DFT results

MnAgTe2 in #72
functional: r2SCAN+rVV10
states at Fermi level with spin-orbit coupling: 0.30 per eV per atom

Ga2Zr5Sb2 in #64
functional: r2SCAN meta-GGA
formation energy: -0.79 eV per atom

AmFrI3 in #63
functional: r2SCAN+rVV10
formation energy: -1.69 eV per atom

Sc2Rb3F9 in #167
functional: HSE06 hybrid DFT
calculated least direct gap: 9.13 eV
calculated band gap with spin-orbit coupling: 9.13 eV